Simulation summary

Q: What does r2SCAN give for Sn4CGe3 (P3m1)?
A: The a-axis lattice constant is 4.110 Å, the cell parameter along the c axis is 13.90 Å, the density is 5.755 g/cm3, the mean nearest-neighbour (NN) spacing is 2.452 Å, the shortest Ge–neighbor distance in the first coordination shell is 2.500 Å and the longest Ge–neighbour distance in the first coordination sphere is 2.669 Å.

Task: estimate the rMS-RPBEl result for PbSnFe (Ima2) (alternating spin-up and spin-down (100) planes).
Answer: magnetic moment 0.00 Bohr magnetons per atom

Task: estimate the r2SCAN result for RhPdBaGe2 (F222) (at 0.5 gigapascals).
Answer: volume 21.8 Å^3/atom

Task: estimate the HSE06 result for FeNi5As (P4/mmm) (at 5 GPa).
Answer: density of electronic states g(E) within roughly 0.2 eV on either side of the Fermi level 0.162 states/eV per atom, electron spin polarization in an energy window around E_F 1.59 % and max. atomic spin moment m_s 3.555 Bohr magnetons

Task: estimate the HSE06 result for Sc2PSe (Pmmn) (under biaxial strain of -0.75% in the (001) plane).
Answer: density of electronic states g(E) within roughly 0.2 eV on either side of the Fermi level 0.246 states/eV per atom, E(ε) − E(0) 1.416 meV per atom and mean in-plane stress σ_∥ (positive = tensile) -1.607 GPa

Task: estimate the PET-OMat-S (machine-learned potential) result for Ta2CoZn (P4/mmm).
Answer: G_H 54.53 GPa, VRH-averaged elastic modulus E 147.2 GPa, stiffness matrix element C11 216.1 GPa, stiffness matrix element C12 120.0 GPa, stiffness matrix element C13 144.9 GPa and stiffness matrix element C33 227.1 GPa

Q: What does LDA give for Li3SbS3 (lithium thioantimonite) (R-3) (under biaxial strain of -1% in the (0001) plane)?
A: The calculated minimum direct band gap is 2.245 eV.

Q: What does AM05 give for PtZrGe (Pnma) (under biaxial strain of -1% in the (001) plane)?
A: The calculated E_gap is 0.00 eV.